Calculated properties

alumina [R3̄, #148]
functional: MS2
calculated energy band gap: 6.10 eV
experimental value: Al2O3 (phase not stated): band gap 8.8 eV (direct)